MgPd₃O₆ [Cmmm]
functional: PBEsol
remark: doubtful
hole eff. mass (directional harmonic avg.): 1.370 mₑ

Bi₂ZrSrO₈ [C2/m]
functional: r2SCAN+D3(BJ)-ATM
hole eff. mass (directional harmonic avg.): 2.522 mₑ

NaLi2As [R3m]
functional: r²SCAN
remark: doubtful
hole eff. mass (directional harmonic avg.): 0.384 mₑ

HgAlTeI [P3m1]
functional: BEEF-vdW
hole eff. mass (directional harmonic avg.): 1.023 mₑ

ZrAg₃NaSe₄ [P4̄3m]
functional: PBEsol
hole eff. mass (directional harmonic avg.): 0.604 mₑ
shear modulus (VRH average): 10.26 GPa
E_VRH: 28.12 GPa
elastic stiffness constant C11: 60.22 GPa
elastic stiffness constant C12: 24.03 GPa

GaInBP₃ [P3m1]
functional: PBEsol
remark: doubtful: the gap is so narrow that the bands may be inverted
hole eff. mass (directional harmonic avg.): 0.193 mₑ

Au₄NaKRb₂Se₂S₂ [Imm2]
functional: r²SCAN
hole eff. mass (directional harmonic avg.): 0.889 mₑ
frequency of the highest optical mode at Γ in the computed cell: 327.4 cm-1

CdMg3O4 [R3m]
functional: r²SCAN
hole eff. mass (directional harmonic avg.): 1.256 mₑ

SrInGeH [P3m1]
functional: LAK
hole eff. mass (directional harmonic avg.): 0.155 mₑ

GaYN₂ [R3m]
functional: LDA
hole eff. mass (directional harmonic avg.): 1.779 mₑ

K₃Cs₂FrBr₆ [C2/m]
functional: r2SCAN+rVV10
hole eff. mass (directional harmonic avg.): 1.459 mₑ
E_mix (ref. FrKBr₂ and CsKBr₂, both R3̄m): 0.524 meV per atom

NaLiAu2Pb2Te4 [P2]
functional: optB88-vdW
hole eff. mass (directional harmonic avg.): 0.481 mₑ

PtAgKF₆ [P312]
functional: LDA
remark: doubtful: it relaxed to a cell whose proportions differ from the given one's by over 8%
hole eff. mass (directional harmonic avg.): 7.019 mₑ

AgRb₅C₂O₆F₂ [Pm]
functional: PBEsol
remark: doubtful
hole eff. mass (directional harmonic avg.): 7.208 mₑ

NaCdGaTe3 [Cm]
functional: PBEsol
hole eff. mass (directional harmonic avg.): 0.861 mₑ

Zn₃MgNa₂Rb₂P₄ [Fmm2]
functional: r²SCAN
remark: doubtful
hole eff. mass (directional harmonic avg.): 0.546 mₑ

PbCa₃Te₂Br₄ [Pm]
functional: TASK
hole eff. mass (directional harmonic avg.): 0.839 mₑ

K₃ClI₂ [P3̄m1]
functional: r²SCAN
hole eff. mass (directional harmonic avg.): 1.265 mₑ

LaGaSe2 [Pmn21]
functional: PBEsol
hole eff. mass (directional harmonic avg.): 0.303 mₑ
shear modulus (VRH average): 38.05 GPa
E_VRH: 95.11 GPa
VRH Poisson's ratio: 0.250
speed of sound (longitudinal, polycrystalline): 4.235 km s⁻¹

CdAlInS4 [I-4]
functional: WC
hole eff. mass (directional harmonic avg.): 0.821 mₑ

SnCaTe₂ [P4/mmm]
functional: vdW-DF3-opt2
hole eff. mass (directional harmonic avg.): 0.049 mₑ

Al₅P₂SbAs₂ [C2]
functional: PBEsol
hole eff. mass (directional harmonic avg.): 0.333 mₑ
shear modulus (VRH average): 39.22 GPa
E_VRH: 99.81 GPa
frequency of the highest optical mode at Γ in the computed cell: 413.3 cm-1
E_mix (ref. Al₅P₂As₃ and Al₅P₂Sb₃, both C2): 8.148 meV per atom
VRH Poisson's ratio: 0.272

Hf₂KN₃ [P3̄m1]
functional: LDA
hole eff. mass (directional harmonic avg.): 0.434 mₑ

BeAg2SiTe4 [I-42m]
functional: v2-sregTM
hole eff. mass (directional harmonic avg.): 0.206 mₑ

Zn₂CdMgS₄ [P4̄2m]
functional: r²SCAN
hole eff. mass (directional harmonic avg.): 0.479 mₑ

OsYNaH₆ [F4̄3m]
functional: r2SCAN+rVV10+SOC
hole eff. mass (directional harmonic avg.): 4.578 mₑ

SrCs₂Ge₂Se₂S₂ [C2/m]
functional: r²SCAN
hole eff. mass (directional harmonic avg.): 0.638 mₑ

Ba₂GeI₆ [R3̄m]
functional: LDA
hole eff. mass (directional harmonic avg.): 1.123 mₑ

AgKBr₂ [P4/nmm]
functional: r²SCAN
remark: doubtful
hole eff. mass (directional harmonic avg.): 1.061 mₑ

In₂Ni₄Ti₄SbAs [I4̄]
functional: PBEsol
hole eff. mass (directional harmonic avg.): 0.950 mₑ
shear modulus (VRH average): 73.14 GPa
E_VRH: 186.9 GPa
elastic stiffness constant C11: 242.1 GPa
elastic stiffness constant C12: 86.94 GPa

Hf₂N₂S [I4/mmm]
functional: r2SCAN+SOC
hole eff. mass (directional harmonic avg.): 0.702 mₑ

MgCu₂SiSe₂Te₂ [C2]
functional: r2SCAN+rVV10
hole eff. mass (directional harmonic avg.): 0.367 mₑ